Simulation summary

compound & system & theory & remark & result \\
\hline
H-terminated Si(100)-(2×1), one H per dimer atom & etch step H2O2(g) → H2O (near the surface, with no covalent bond to it) + O (on the site's own Si and its neighbour Si), with the surface's Si-Si (the named bond) parted (the first reaction of H2O2 near the Si-Si dimer bond of (*O)(*Si)(*SiH)SiH; O inserted in one of its back bonds), A = 1.18 nm² per surface cell & transition-state theory on HSE06-D3(BJ)//r2SCAN+rVV10 with a CCSD(T) cluster correction & r2SCAN+rVV10 missed its lab check on barriers; another bond may react more easily & log10 of the rate per vacant site in s⁻¹ for barrier crossing from the gas phase, 1 Torr and 25 °C -8.4; log10 of the rate per vacant site in s⁻¹ for barrier crossing from the gas phase, 1 Torr and 250 °C -3.8; log10 of the rate per vacant site in s⁻¹ for barrier crossing from the gas phase, 1 Torr and 600 °C -1.2; log10 of the rate constant (s⁻¹) from the adsorbed state at 25 °C -2.7; log10 of the rate constant (s⁻¹) from the adsorbed state at 250 °C 3.7; log10 of the rate constant (s⁻¹) from the adsorbed state at 600 °C 7.1 \\
low-cristobalite SiO$_2$(101) carrying 4.9 single silanol (≡Si–OH) sites per nm² & etch step (*O)2GeF2 + HF(g) → (*O)GeF3 + *OH (HF breaking the Ge-O back bond; once the site has reacted with 1 HF; Ge in place of the reacting Si atom), 1.63 nm² slab model & transition-state theory on RPBE//r2SCAN+rVV10 & r2SCAN+rVV10 missed its lab check on barriers & base-10 logarithm of the reaction rate in s⁻¹ per unoccupied site, starting from the gaseous reactant at 1 Torr and 25 °C -9.3; base-10 logarithm of the reaction rate in s⁻¹ per unoccupied site, starting from the gaseous reactant at 1 Torr and 250 °C -4.5; base-10 logarithm of the reaction rate in s⁻¹ per unoccupied site, starting from the gaseous reactant at 1 Torr and 600 °C -1.9; log10 of the rate constant in s⁻¹ for reaction from the adsorbed state at 25 °C -3.5; log10 of the rate constant in s⁻¹ for reaction from the adsorbed state at 250 °C 3.3; log10 of the rate constant in s⁻¹ for reaction from the adsorbed state at 600 °C 6.8 \\